{"formula": "Pt2AlSn4", "sg": "R-3m", "xc": "r2SCAN meta-GGA", "number of electrons in occupied 5d states per Pt atom": 9.0, "platinum 5d band centre (filled states only, Fermi level at zero) [eV]": -4.21, "number of electrons in occupied 3p states per Al atom": 2.1, "aluminum 3p band centre (filled states only, Fermi level at zero) [eV]": -4.68, "number of electrons in occupied 5s states per Sn atom": 1.4, "tin 5s band centre (filled states only, Fermi level at zero) [eV]": -7.53}
{"formula": "C10H9ClO3", "sg": "P-1, triclinic", "xc": "r2SCAN+rVV10", "hole effective mass at 13° from [1−1−1] [m_0]": 2.6, "hole effective mass at 27° from [101] [m_0]": 8.3, "hole effective mass at 21° from [110] [m_0]": 32}
{"formula": "Ca-Pd-In compound Ca3Pd6In2", "sg": "Im-3m, cubic", "xc": "r2SCAN meta-GGA", "optical dielectric constant (real part, 633 nm)": -5.2, "ε″(633 nm)": 17}
{"formula": "RaPd2S4 (radium palladium sulfide)", "sg": "P2_1/m, monoclinic", "xc": "r2SCAN meta-GGA", "effective mass of holes at 20° to the ab-plane normal [m_0]": 1.4, "mh* (∥ b) [m_0]": 2.8, "effective mass of holes at 20° to the a-axis [m_0]": 3.2}